Calculated properties

HSE gives tetragonal ZrCo3Al2 (space group P4/mmm) (remark: doubtful: it includes the strain energy of another functional's geometry) a formation energy of -0.24 eV/atom.

DFT-LDA gives triclinic C16H4F6N2S2 (space group P-1) (remark: doubtful: it includes the strain energy of another functional's geometry) a formation energy of -0.38 eV/atom.

SevenNet-0 (machine-learned potential) predicts that tetragonal PbCdSn2S4 (space group I4/mmm) has a formation energy of -0.46 eV/atom.

N12 predicts that orthorhombic RuPd4PtSi3 (space group Amm2) has a formation energy of -0.73 eV/atom.